Calculated properties

Compound, Symmetry, Case, Functional, Surface energy γ [J/m2]
MnNi2Pt, P4/mmm, (221) surface, r²SCAN, 2.17